Calculated properties

copper(I) aluminate (space group R-3m, rhombohedral)
functional: r²SCAN
formation energy from the elements: -2.01 eV atom⁻¹

Al16Ti28N17 (space group P3m1, trigonal)
functional: r²SCAN
net magnetic moment μ: 0.00 Bohr magnetons per atom